{"formula": "freestanding Hf0.5Zr0.5O2 membrane with (111) faces and 2 cation layers, derived from the monoclinic P21/c polymorph", "case": "Hf/Zr/Hf/Zr plane sequence, 4 O replaced per side per 49 Å² cell, with 2 F for every O removed", "xc": "PBEsol on r²SCAN+rVV10 geometries", "remark": "not checked against measurements; it may have no barrier to the lower form; only metastable", "surface energy (mean of both faces, relative to the crystal and free HF and H2O at 0 K) [J/m2]": -0.67, "energy relative to the bulk monoclinic (P21/c) phase and free HF and H2O at 0 K [meV per cation]": -509.3, "energy change from the bare film (per O replaced by 2 F, taking up HF and giving off H2O, negative if favorable) [eV]": -1.512, "magnitude of the difference between its faces' vacuum levels [eV]": 0.04}
{"formula": "single layer of SnS-type GeS", "case": "with -2% strain applied biaxially, polarization flipped uniformly at constant lattice parameters", "xc": "HSE06 on r²SCAN+rVV10 geometries", "remark": "not checked against measurements; not at this method's own saddle", "switching barrier [meV per 4-atom cell]": 518.39}
{"formula": "Ir", "sg": "Fm-3m", "case": "substrate-free layer, 0.77 nm thick, parallel to the (100) plane, 4 atomic layers thick, top surface covered by an ordered oxygen overlayer at 6.7 atoms nm⁻²", "xc": "r²SCAN", "height of O above the film's highest atom [Å]": 1.29, "shortest distance from adsorbed O to Ir [Å]": 1.92}
{"formula": "I-covered Cu(111) at a coverage of 9.1 I atoms/nm², starting from the clean surface", "case": "reaction 1/2 I2(g) → I(surface), surface area of 0.66 nm² per cell", "xc": "RPBE//r²SCAN+rVV10", "remark": "r2SCAN+rVV10 missed its lab check; a rebuilt layer, which a real surface needn't reach", "mean reaction energy (from zero up to this coverage) [eV]": -0.67, "mean reaction energy (from 6.1 per nm² up to this coverage) [eV]": 0.21}
{"formula": "low-density non-crystalline InGaZnO4 (mass density 4.75 g/cm³)", "case": "Zn atom (bonded to 4 O; 2.89 Å from the defect) at interstitial H (charge -1; as a hydroxyl; nearest metals Ga at 2.5 Å, Zn at 2.5 Å, Ga at 2.9 Å, Zn at 2.9 Å and Zn at 3.2 Å)", "xc": "LAK on r²SCAN geometries", "remark": "such values missed their lab check; a learned potential made the glass; metals trap two of the electrons, and in HSE06 such forms are almost never as stable as charge +1; includes a lasting rearrangement of the glass", "quadrupole coupling C_Q of ⁶⁷Zn [MHz]": 21.5}
{"formula": "hydroxyl-covered (0001) face of alpha-Al2O3 bearing 15.3 bridged OH groups per square nanometre", "case": "surface O atom (bonded to H and 2 Al, and to Al of the adsorbate; donating 2 H bonds to O; 0.1 Å above the adsorbate-free surface's top heavy atom) beside the adsorbed product of the step O-H* + AlMe2(OiPr) → O-AlMe(OiPr)* + CH4, areal coverage of 0.73 per square nanometer", "xc": "r²SCAN on r²SCAN+rVV10 geometries", "remark": "the product may have lower forms", "Bader charge of O (ground state) [e]": -1.54, "Bader charge of O (with the core hole, counting its charge) [e]": -0.99}
{"formula": "pristine Ru(0001)", "case": "C atom (in C4H11OSi; bonded to 3 H and Si) of reacted SiMe3(OEt) (split into C4H11OSi (on Ru) and CH3 (on Ru)), areal coverage of 0.99 per square nanometer", "xc": "r²SCAN ΔSCF on r²SCAN+rVV10 geometries", "remark": "its lab check passed, but had no case like this; other products may be lower", "core-level C 1s binding energy (from the Fermi level, calibrated to one measured line) [eV]": 283.40}
{"formula": "Cl diffusion along the Σ3(111)[1-10] symmetric tilt GB in bcc W", "xc": "PBEsol", "remark": "the same calculation in r2SCAN missed its lab check", "segregation energy from its most stable site in bulk W (negative if bound) [eV]": -2.16}
{"formula": "AsNb", "sg": "I4_1md", "case": "substrate-free layer, 0.52 nm thick, parallel to the (100) plane, thickness of 3 atomic planes", "xc": "RPBE on rescaled r²SCAN geometries", "remark": "this method missed its lab check on elements' work functions", "work function [eV]": 4.34}
{"formula": "amorphous mixed oxide of indium, gallium and zinc in the atomic proportions 4:1:1", "case": "Ga atom (bonded to 5 O; 3.41 Å from the defect) at an O vacancy (charge 0; the missing O was bonded to 2 In and 2 Ga; nearest metals Ga at 1.5 Å, Ga at 1.7 Å, In at 2.3 Å, In at 2.4 Å and Ga at 3.4 Å)", "xc": "r²SCAN", "remark": "such values missed their lab check; a learned potential made the glass; the structure isn't a minimum in HSE06", "quadrupole coupling C_Q of ⁷¹Ga [MHz]": 24.6, "field-gradient asymmetry η": 0.51}
{"formula": "bare TiN(100) slab", "case": "reaction Ru(PhEt)(Et-chd) → Ru(PhEt)* + Et-chd* (Ru(PhEt)(Et-chd) = (1-ethyl-1,4-cyclohexadiene)(ethylbenzene)ruthenium) at a full inhibitor layer of bis(dimethylamino)dimethylsilane (bound by SiMe2(NMe2)2 → SiC4H12N* + C2H6N*; 1.1 per nm²), A = 1.78 nm² per cell", "xc": "optB88-vdW//r²SCAN+rVV10", "remark": "not checked against measurements; a spectator ligand has slipped on or left its metal", "reaction energy (from the separated reactants to the adsorbed products) [eV]": -0.82}
{"formula": "Ru atom inserted into amorphous Al3O3N", "case": "q = 0, average of the lowest-energy sites of the cells", "xc": "r²SCAN", "remark": "not checked against measurements; a learned potential made the glass", "solution energy (against bulk Ru) [eV]": 4.22, "solution energy (against a free Ru atom) [eV]": -2.05}
{"formula": "bcc Mo Σ5 (001) twist grain boundary containing Mg", "case": "areal solute density 1/0.99 nm⁻²", "xc": "r²SCAN", "remark": "not checked against measurements", "free-surface segregation energy from a substitutional site in bulk Mo (negative if bound) (solute left where the cleavage finds it) [eV]": -1.67}
{"formula": "polar orthorhombic (space group No. 29) ZrO2 with Ge on 6.25% of cation sites, the dopants arranged to fill adjacent cation planes normal to c in turn", "case": "σ = 0, Zr30Ge2O64 cell, lowest unconstrained +P → −P path found for 32 f.u.", "xc": "r²SCAN+rVV10", "volume per cation site (at the transition state) [Å³]": 33.94, "calculated band gap (at the transition state) [eV]": 4.44}
{"formula": "Ce:ZrO2 in the antipolar Pbca phase, 6.25 cation% Ce", "case": "film constrained in plane to the (001) net of the polar phase, biaxially strained by +1%, own lowest-energy orientation, alloy modeled by one Zr30Ce2O64 SQS", "xc": "r²SCAN+rVV10", "mean Bader charge of Ce [e]": 2.41, "mean Bader charge of Zr [e]": 2.69, "mean Bader charge of O [e]": -1.34}
{"formula": "alpha-quartz O2Si", "sg": "P3_221", "case": "C_O-As_Si complex, charge 0, spin 1/2, about C1 symmetry, nucleus: C with 1 O at 1.35 Å, 1 Si at 1.85 Å and 1 As at 1.89 Å, part of the defect and with the most spin", "xc": "r²SCAN on HSE06 geometries", "net spin on the atom (in its Voronoi cell) [electrons]": 0.721}